Calculated properties

vdW-DF-cx predicts that Sr<sub>2</sub>PH (P3m1) has an atomic volume of 28.9 A^3/atom. PET-OMat-S (machine-learned potential) gives PbSnSTe (Pmmn) (-1.2% uniaxial strain along [001]) an energy relative to the unstrained structure of 0.419 meV atom⁻¹ and a uniaxial normal stress (compression negative) of -0.398 GPa. DFT (LDA) gives NaInBr<sub>4</sub> (P3m1) an elastic stiffness c44 of 14.30 GPa. GFN1-xTB (tight binding) gives germanium-I a compression modulus of 70 GPa. Experimentally, it has a bulk modulus of 77 GPa (298 K). DFT (r2SCAN) gives Ag<sub>2</sub>PbSnS<sub>4</sub> (C2/m) an average DOS within approximately ±0.2 eV of the Fermi level of 0.193 states/eV per atom. HSE03 gives SnSi4 (R-3m) (remark: doubtful: the step to a band edge, which was taken from another method's bands, may not hold here) a computed bandgap of 0.52 eV. DFT-PBEsol predicts that ordered SnSe<sub>0.5</sub>Te<sub>0.5</sub> (R-3m) has an atomic volume of 28.6 A^3/atom. DFT (r2SCAN) gives HfTi<sub>2</sub>Mo<sub>3</sub>N<sub>6</sub> (P3m1) (-0.8% biaxial strain in the (0001) plane) an atomic volume of 10.1 A^3/atom.